Within MN12-SX, carbon dioxide (CO₂) in I4̄m2, no. 119 is found to have a calculated band gap of 10.69 eV.
Within HSE, Sc3Zn2Ge in P-3m1 is found to have a calculated band gap of 0.00 eV.
the hafnium zirconium oxide Hf₃ZrO in Pm3̄m, no. 221 was studied in HSE, where its calculated band gap equals 0.00 eV.
Within HSE, infinite-layer LaNiO₂ (-2.4% biaxial strain in the (001) plane) is found to have a calculated band gap of 0.00 eV.
Within HSE06+D3(BJ), LiHgBr3 in C2/m (+0.5% biaxial strain in the (001) plane) is found to have a calculated band gap of 3.02 eV.
Within LDA, intermetallic Ag₂Pd₃Sn₂ in R3m, no. 160 (on the lattice of Mg2Pd3Sn2) is found to have a calculated band gap of 0.00 eV.
Within TM, the hafnium niobium carbide HfNbC₂ in R3m, no. 160 is found to have a calculated band gap of 0.00 eV.
HfTi3Mo2Pt2 in I4mm (+1.2% biaxial strain in the (110) plane) was studied in r²SCAN, where its calculated band gap equals 0.00 eV.
Sn₃Be₃Se₄Te₂ in P3m1, no. 156 was studied in HSE, where its calculated band gap equals 0.35 eV.
Within r2SCAN+D3(BJ)-ATM, ordered Zr₀.₅Ti₀.₅N in P6̄m2, no. 187 is found to have a calculated band gap of 0.00 eV.
Within r²SCAN, the tin germanide SnGe₂ in P3̄m1, no. 164 (+1% biaxial strain in the (0001) plane) is found to have a calculated band gap of 0.00 eV.
L10 AuCu was studied in GW (G0W0 from PBE), where its calculated band gap equals 0.00 eV.
Within r²SCAN, K₄SnGeSe₂Te₂ in Pm, no. 6 is found to have a calculated band gap of 1.14 eV.
MnAl in P4/mmm (at 10 GPa) was studied in HSE, where its calculated band gap equals 0.00 eV.
Within rVV10, copper(II) oxide (CuO) in P3₂21, no. 154 is found to have a calculated band gap of 0.00 eV.
Within r2SCAN-L, CaLaIrRuSn₂ in Pmm2, no. 25 is found to have a calculated band gap of 0.00 eV.
Within r²SCAN, the hafnium tantalum titanium nitride Hf₂TaTiN₂ in Amm2, no. 38 (on the lattice of Hf2ZrTiN2) is found to have a calculated band gap of 0.00 eV.
intermetallic TiRu₅ in Cmmm, no. 65 was studied in HSE03, where its calculated band gap equals 0.00 eV.
intermetallic TiRh in Cmmm, no. 65 was studied in HSE, where its calculated band gap equals 0.00 eV. As measured, TiRh (phase not stated) has a band gap of 0 eV (a metal, no gap).
CaZnGa3 in I-4m2 was studied in HSE12, where its calculated band gap equals 0.00 eV.
Within r²SCAN, intermetallic BaMgGa in P4/nmm, no. 129 is found to have a calculated band gap of 0.00 eV.
Within MS-PBEl, intermetallic MnCu in P4/mmm, no. 123 (on the lattice of MnPd) is found to have a calculated band gap of 0.00 eV.
the zirconium titanium nitride ZrTi₂N in Cmmm, no. 65 (on the lattice of ZrTi2O) was studied in HSE, where its calculated band gap equals 0.00 eV.
Cd5SSe4 in R3m was studied in SCAN, where its calculated band gap equals 0.94 eV.
Ti₃S₃Se₂Te in R3, no. 146 (at 2 GPa) was studied in r2SCAN+D3(BJ), where its calculated band gap equals 0.00 eV.
ordered Ta₀.₅Nb₀.₅W₃ in Cmmm, no. 65 was studied in HSE12s, where its calculated band gap equals 0.00 eV.
Within WC, the cadmium indium hafnium oxide CdIn₂HfO₆ in R3, no. 146 is found to have a calculated band gap of 1.80 eV.
Within HISS, GaAlNAs in R3m, no. 160 is found to have a calculated band gap of 0.00 eV.
Within vdW-DF2, the zinc aluminum tin oxide ZnAl₂SnO₆ in P3̄m1, no. 164 (+0.8% biaxial strain in the (0001) plane) is found to have a calculated band gap of 0.00 eV.
the potassium magnesium copper sulfide KMgCuS₂ in P2/c, no. 13 was studied in HISS, where its calculated band gap equals 4.21 eV.
Within HSE, intermetallic LaCoGa₅ in P4/mmm, no. 123 is found to have a calculated band gap of 0.00 eV.
Within BEEF-vdW, BN in F-43m is found to have a calculated band gap of 4.77 eV. In the lab, it shows a band gap of 6.5 eV (cubic, 300 K).